| Crystal | Space group | Case | Theory | Remark | Result |
|---|---|---|---|---|---|
| Ru(0001), with a quarter layer of O in hcp hollows (2×2) | - | surface Ru atom (bonded to H and 9 Ru; 1.2 Å below the adsorbate-free surface's top heavy atom) beside the adsorbed product of the step ZnEt2 → ZnEt* + Et*, coverage 0.99 per nm² | r2SCAN ΔSCF on r2SCAN+rVV10 geometries | its lab check passed, but had no case like this; the product may have lower forms | core-level Ru 3d5/2 binding energy (from the Fermi level, calibrated to one measured line) 279.54 eV; core-level Ru 3d5/2 binding-energy shift (relative to the substrate's own line) -0.45 eV; initial-state part of the Ru 3d5/2 shift (relative to the substrate's own line) -0.40 eV; final-state (screening) part of the Ru 3d5/2 shift (relative to the substrate's own line) -0.05 eV |
| interstitial oxygen in low-density amorphous InGaZnO4 (5.24 g/cm³) | - | at a site where it rests at charge 0 as a peroxide ion, with O bonded to In at 2.18 Å, In at 2.21 Å, and O bonded to Ga at 1.96 Å, In at 2.22 Å, Fermi level at the conduction band minimum, against ½O2 | HISS | a learned potential made the glass; not checked against measurements, and a related check on crystals missed; a single hole may be bound too weakly; one site in one model; a lower form of another sort isn't counted | formation energy (charge -1) -0.44 eV |
| orthorhombic Ti3B4 | Immm | - | PBEsol | not checked against measurements | ballistic conductance per area (across the (001) plane) 0.414 ×10¹⁵ S/m²; ballistic conductance per area (across the (100) plane) 0.731 ×10¹⁵ S/m²; ballistic conductance per area (across the (010) plane) 0.431 ×10¹⁵ S/m²; ballistic conductance per area (across the (110) plane) 0.630 ×10¹⁵ S/m²; ballistic conductance per area (across the (101) plane) 0.721 ×10¹⁵ S/m²; ballistic conductance per area (across the (011) plane) 0.435 ×10¹⁵ S/m² |
| D024 ZrPt3 | P63/mmc | r2SCAN structure | HSE06 + Boltzmann transport with a constant relaxation time | the same calculation in r2SCAN missed its lab check on Hall coefficients for a constant mean free path; a component's sign depends on the scattering that is assumed; so anisotropic that a polycrystal's value can lie far from the mean | ordinary weak-field Hall coefficient at 295 K (negative if electron-like) (field along a) 20.0 ×10⁻¹⁰ m³/C; ordinary weak-field Hall coefficient at 295 K (negative if electron-like) (field along c) 70.0 ×10⁻¹⁰ m³/C; ordinary weak-field Hall coefficient at 295 K (negative if electron-like) (averaged over directions) 36.7 ×10⁻¹⁰ m³/C |
| cubic scandium trialuminide | Pm-3m | Mg_Sc at the (111) CTB, a mirror twin | r2SCAN (VASP) | not checked against measurements | segregation energy (on the site nearest the fault plane, negative if bound) -0.129 eV; change in the fault energy per 1% of sites (of the Sc sites, estimated for a dilute random solution) -1.9 mJ/m² |
| m-hafnia | - | Hf-site B, charge -1, B relaxed off the site, like an interstitial beside a vacancy, no free-carrier scattering, 1e20 defects/cm³, averaged over directions | PBEsol (partly with r2SCAN force constants) + T-matrix and Boltzmann transport | the same calculation in r2SCAN missed its lab check on dopants that give free carriers; the defect's scattering is probably a little low; the host's anharmonic force constants fit less well than usual | reduction of the lattice thermal conductivity at 300 K 25 %; added thermal resistivity at 300 K 26 m K/kW |
| gas-phase DEA channel Ge(SH) + e⁻ → Ge⁻ + SH | - | - | PBE0-D3(BJ)//ωB97X-D3(BJ) | not checked against measurements | thermochemical threshold energy at 0 K 2.07 eV |
| tetragonal P4mm KNbO3(001) slab between two Rh-terminated RhAl(001) contacts held at the same potential | - | 17 cation planes thick, ending in KO, CsCl-type RhAl strained to fit the film, abrupt single-domain model | PBEsol with a finer k-mesh on r2SCAN+rVV10 geometries | the same calculation in r2SCAN+rVV10 missed its lab check; the electrode is strained by up to 5.6%; carriers spilled into the film in r2SCAN+rVV10, so barriers and fields reflect a pinned band edge, not the interface; includes any change in the interface's bonding | change in the electron barrier on polarization switching (pointing away from the electrode minus toward it) 0.68 eV |
| non-crystalline In–Ga–Zn oxide with [In]:[Ga]:[Zn] = 2:3:1 | - | Ga atom (bonded to 4 O; 3.34 Å from the defect) at interstitial H (charge -1; as a hydroxyl; nearest metals Ga at 2.5 Å, Ga at 2.7 Å, In at 2.8 Å, In at 3.0 Å and Ga at 3.2 Å) | LAK on r2SCAN geometries | such values missed their lab check; a learned potential made the glass; it may ionize in a larger cell; metals trap two of the electrons, and in HSE06 such forms are almost never as stable as charge +1 | quadrupole coupling C_Q of ⁷¹Ga 11.9 MHz |
| α-cristobalite SiO2(101) with 4.9 Q³ silanols/nm² | - | adsorbed product of the step O-H* + B2H6 → O-B2H5* + H2, coverage 0.61 per nm² | r2SCAN on r2SCAN+rVV10 geometries | the product may have lower forms | shift of the vacuum level by the adsorbate (relative to the adsorbate-free surface) 0.01 eV |
| otherwise H-terminated Ge(110) | - | reaction P(SiH3)3(g) → P(SiH3)2* + SiH3* (dissociative adsorption) at two bonded surface atoms (bare Ge and bare Ge), 1.36 nm² cell | HSE06-D3(BJ)//r2SCAN+rVV10 with a ωB97M-V cluster correction | r2SCAN+rVV10 missed its lab check on barriers | activation barrier (from the adsorbed state) 0.51 eV; transition-state energy (relative to the separated reactants) -0.62 eV; reverse barrier 1.16 eV; overall barrier (largest rise from any state to a later one) 0.51 eV |
| non-crystalline In–Ga–Zn oxide with [In]:[Ga]:[Zn] = 1:2:1 | - | O atom (neighbours In at 2.15 Å (which has 5 O), In at 2.17 Å (5 O), In at 2.18 Å (5 O), In at 2.19 Å (6 O); 2.79 Å from the defect) at an O vacancy (charge +1; the missing O was bonded to 2 In, 1 Ga and 1 Zn; nearest metals Zn at 2.1 Å, In at 2.2 Å, In at 2.3 Å, Ga at 2.5 Å and In at 3.3 Å) | HSE06 on r2SCAN geometries | a learned potential made the glass; this form is never the stable one in HSE06 | net s spin on the atom (in its PAW sphere) 0.007 electrons; net p spin on the atom (in its PAW sphere) 0.037 electrons |
| 3C-SiC | F-43m | Nb on C's site | r2SCAN with HSE06 band edges | less sure for a partly filled d or f shell; a charge may not be stable | transition level above valence band (+2/+1) 0.86 eV; transition level below conduction band (+2/+1) 1.37 eV |
| non-crystalline In–Ga–Zn oxide with [In]:[Ga]:[Zn] = 1:1:2 | - | In atom (neighbours O at 2.05, 2.13, 2.13, 2.14 and 2.21 Å; nearest metal In at 3.04 Å; 5.75 Å from the defect) at an O vacancy holding two H (charge +1; as H2; the missing O was bonded to 2 In and 2 Zn; nearest metals In at 2.1 Å, Zn at 2.3 Å, In at 2.6 Å, Zn at 3.0 Å and Ga at 3.4 Å) | HSE06 on r2SCAN geometries | not checked against measurements; a learned potential made the glass; it may ionize in a larger cell; this method's Ga and In couplings were 30 to 70% too small in two measured radicals; the isotropic part lacks core polarization; this form is never the stable one in HSE06 | isotropic ¹¹⁵In hyperfine coupling 104 MHz; principal ¹¹⁵In hyperfine value (smallest in size) 102 MHz; principal ¹¹⁵In hyperfine value (middle in size) 102 MHz; principal ¹¹⁵In hyperfine value (largest in size) 109 MHz |
| NH3 adsorbed on bare cubic TaN(100), distorted | - | coverage 0.65 per nm², intact | r2SCAN+rVV10 | this method missed its lab check; the thin slab distorts; the surface is metastable, as it has a lower form | adsorption energy (negative if bound) -1.40 eV |
| SiI2(CH3)2* dissociation into SiI2CH3* and CH3* on Mo(110) | - | - | optB88-vdW//rev-vdW-DF2 | the same calculation in rev-vdW-DF2 missed its lab check; the path may rise further; it probably has a faster way to split; only an estimate, as no saddle converged; further bonds break past the saddle | activation barrier from the adsorbed reactant 0.34 eV; energy of the transition state relative to the gas-phase reactant -1.17 eV |
| the gas-phase reaction SnEt4 → SnHEt3 + C2H4 | - | - | CCSD(T)//PBE0-D3(BJ) | not checked against measurements | reaction enthalpy at 298 K 106.7 kJ/mol |
| the aqueous equilibrium [Cd(H2O)7]²⁺ + HO2⁻ ⇌ [Cd(HO2)(H2O)5]⁺ + 2 H2O | - | ligand, in any protonation state: peroxide | LC-ωPBE-D3(BJ)/SMD//B3LYP-D4 with no outer waters | the same calculation in ωB97M-V/SMD missed its lab check; the method's mean absolute error on like measurements is 8.8 log units; a structure keeps a stray imaginary mode | log10 of the binding constant at 25 °C 10.6 |
| Rh(111) with adsorbed Rh(CH3)Cl2 | - | - | rev-vdW-DF2 | - | net Bader charge on the adsorbate -0.46 e; work function change on adsorption (one adsorbate per 1.01 nm²) -0.37 eV; highest harmonic wavenumber of the adsorbate 3052 cm-1 |
| β-silicon nitride | P63/m | Si-site Hf, charge -1, spin 1/2, about Cs symmetry, nucleus: Si with 4 N at 1.67 to 1.77 Å, 2.95 Å from the atom with the most spin | r2SCAN on HSE06 geometries | the isotropic part lacks core polarization | isotropic ²⁹Si hyperfine coupling a -17.9 MHz; axial ²⁹Si hyperfine coupling b (A∥ = a + 2b) -0.77 MHz |
| orthorhombic Rh2Si | Pnma | migration of a lattice Si atom into a neighboring V_Si site, 3.46 Å jump with fractional vector -0.5, 0, -0.29 | RPBE | not checked against measurements | energy barrier 2.42 eV |
| loss of neutral OH on electron ionization of gas-phase N(OH) to leave N⁺ and 2 free electrons | - | - | r2SCAN-D4//ωB97X-D3(BJ) | not checked against measurements | thermochemical threshold energy at 0 K 17.99 eV |
| tetragonal hafnium orthosilicate | I41/amd | N–vacancy complex (N_{O}–v_{O}), charge +1, atom: O with 2 Si at 1.65 to 1.83 Å and 1 Hf at 2.25 Å, 3.0 Å from the defect | r2SCAN ΔSCF | such values missed their lab check | core-level O 1s binding-energy shift (relative to the perfect crystal) 1.14 eV; initial-state part of the O 1s shift (relative to the perfect crystal) 1.05 eV; final-state (screening) part of the O 1s shift (relative to the perfect crystal) 0.09 eV |
| gaseous GaCl(NH2)2 | - | name: diamidochlorogallium | ωB97M-V//ωB97X-D3(BJ) | - | change in the cation's energy on relaxing from the neutral's geometry -0.37 eV |